crystal, space group, functional, result
Co6NiP4, P-6m2, r2SCAN, mean Bader charge (Co) 0.20 e; mean Bader charge (Ni) 0.38 e; mean Bader charge (P) -0.39 e
ordered Mg0.625Zn0.375, #193, r2SCAN, mean Bader charge (Mg) 1.44 e; mean Bader charge (Zn) -2.39 e
Hf2Nb2Au, #139, r2SCAN, mean Bader charge (Hf) 1.08 e; mean Bader charge (Nb) -0.26 e; mean Bader charge (Au) -1.65 e
Ti2FePt2CuAl2, #115, r2SCAN, mean Bader charge (Ti) 1.48 e; mean Bader charge (Fe) -0.51 e; mean Bader charge (Pt) -2.69 e; mean Bader charge (Cu) -0.59 e; mean Bader charge (Al) 1.76 e
Y2MgIr2, #71, r2SCAN, mean Bader charge (Y) 1.65 e; mean Bader charge (Mg) 1.47 e; mean Bader charge (Ir) -2.39 e
Ta5Fe4Ru, #123, r2SCAN, mean Bader charge (Ta) 0.89 e; mean Bader charge (Fe) -0.80 e; mean Bader charge (Ru) -1.26 e
Ti2Ir3In, P4/mmm, r2SCAN, mean Bader charge (Ti) 1.58 e; mean Bader charge (Ir) -1.29 e; mean Bader charge (In) 0.72 e
indium sulfide, #70, r2SCAN, mean Bader charge (In) 1.44 e; mean Bader charge (S) -0.96 e